Simulation summary

Mg2InH in P4/nmm; r2SCAN meta-GGA; formation energy per atom: -0.12 eV atom⁻¹
Sr2NbVO6 in I4/m; r2SCAN+U; formation energy per atom: -3.18 eV atom⁻¹
Pb2TeI2 in R-3m; r2SCAN+rVV10; formation energy per atom: -0.63 eV atom⁻¹
Ta3C2N in P63/mmc; r2SCAN meta-GGA; formation energy per atom: -0.89 eV atom⁻¹